| compound | system | method | remark | result |
|---|---|---|---|---|
| a-InGaZnO (In:Ga:Zn = 1:3:6) | Zn atom (with a share of the trapped electrons; neighbours O at 1.96, 2.02 and 2.03 Å; nearest metal Zn at 2.40 Å; 1.83 Å from the defect) at an O vacancy holding one H (charge -1; as H on metal; the missing O was bonded to 4 Zn; nearest metals Zn at 1.6 Å, Zn at 1.8 Å, Zn at 1.8 Å, Zn at 2.3 Å and Zn at 3.1 Å) | LAK on r2SCAN geometries | such values missed their lab check; a learned potential made the glass; metals trap two of the electrons, and in HSE06 such forms are almost never as stable as charge +1 | C_Q(⁶⁷Zn) 21.8 MHz; quadrupolar asymmetry parameter ηQ 0.52 |
| amorphous Ga-Zn oxide (Ga:Zn = 1:5) | Zn atom (bonded to 4 O; 3.75 Å from the defect) at interstitial H (charge -1; as H on metal; nearest metals Zn at 1.8 Å, Zn at 1.8 Å, Zn at 2.6 Å, Zn at 2.8 Å and Zn at 2.8 Å) | HSE06 on r2SCAN geometries | such values missed their lab check; a learned potential made the glass; usually not the lowest form at this charge | C_Q(⁶⁷Zn) -20.3 MHz |
| a-InGaZnO₄ at a low density of 5.53 g/cm³ | Zn atom (bonded to 4 O; to 5 O without the defect; 3.73 Å from the defect) at an O vacancy with one H 2.5 Å away (charge -1; as H on metal; the missing O was bonded to 4 In; the metals nearest to the vacant site are In at 1.9 Å, In at 2.0 Å, In at 2.5 Å, In at 2.7 Å and Ga at 3.6 Å) | r²SCAN | such values missed their lab check; a learned potential made the glass; metals trap two of the electrons, and in HSE06 such forms are almost never as stable as charge +1; includes a lasting rearrangement of the glass | C_Q(⁶⁷Zn) 12.8 MHz; quadrupolar asymmetry parameter ηQ 0.71 |
| a-InGaZnO (In:Ga:Zn = 5:1:6) | Zn atom (bonded to 4 O at 1.94 to 2.17 Å), defect-free, quenched sample 7 | HSE06 on r2SCAN geometries | such values missed their lab check; a learned potential made the glass; the sign means little, as η is near 1 | C_Q(⁶⁷Zn) 25.6 MHz |
| amorphous In-Zn oxide (In:Zn = 1:1) | Zn atom (bonded to 4 O; 2.89 Å from the defect) at an O vacancy (charge 0; the missing O was bonded to 1 In and 3 Zn; nearest metals In at 1.5 Å, Zn at 1.9 Å, Zn at 2.2 Å, Zn at 2.9 Å and Zn at 3.3 Å) | LAK on r2SCAN geometries | such values missed their lab check; a learned potential made the glass | C_Q(⁶⁷Zn) 48.7 MHz |
| amorphous Ga-Zn oxide (Ga:Zn = 2:1) | Zn atom (bonded to 5 O; 2.70 Å from the defect) at interstitial H (charge -1; as a hydroxyl; nearest metals Ga at 2.3 Å, Zn at 2.4 Å, Ga at 2.5 Å, Ga at 2.5 Å and Zn at 2.7 Å) | LAK on r2SCAN geometries | such values missed their lab check; a learned potential made the glass; metals trap two of the electrons; includes a lasting rearrangement of the glass | C_Q(⁶⁷Zn) 34.7 MHz |
| amorphous In-Zn oxide (In:Zn = 1:5) | Zn atom (bonded to 4 O; 3.93 Å from the defect) at an O vacancy holding two H (charge +2; as one H on metal and a hydroxyl; the missing O was bonded to 2 In and 2 Zn; nearest metals Zn at 1.9 Å, Zn at 1.9 Å, In at 2.6 Å, In at 2.9 Å and Zn at 3.3 Å) | r²SCAN | such values missed their lab check; a learned potential made the glass | C_Q(⁶⁷Zn) -7.7 MHz; quadrupolar asymmetry parameter ηQ 0.89 |
| amorphous GaZnO_x (Ga/Zn = 5/1) | Zn atom (neighbours O at 1.89, 1.95, 2.03 and 2.08 Å; nearest metal Ga at 2.99 Å; 3.84 Å from the defect) at interstitial H (charge +1; as a hydroxyl; nearest metals Ga at 2.3 Å, Zn at 2.3 Å, Ga at 2.7 Å, Ga at 3.0 Å and Ga at 3.6 Å) | HSE06 on r2SCAN geometries | such values missed their lab check; a learned potential made the glass; the sign means little, as η is near 1 | C_Q(⁶⁷Zn) 18.8 MHz; quadrupolar asymmetry parameter ηQ 0.92 |